DFT results

| compound | space group | system | method | remark | net spin magnetisation per cell [μB] | highest spin magnetic moment among all atomic sites [μB] |
|---|---|---|---|---|---|---|
| MoOBr4 | I4 | F substituting for O, 1 in 5 | rVV10 | doubtful: the moment doesn't fit the electron count, so bands are partly filled on this k-mesh | 0.795 | 0.180 |
| tetragonal LiLa$_{2}$CuO$_{2}$S$_{2}$ | P$\bar{4}$m2 | $\mathrm{v_{Cu}}^{0}$, simulation box of 32 atoms | r²SCAN | doubtful: the moment doesn't fit the electron count, so bands are partly filled on this k-mesh | 0.674 | 0.101 |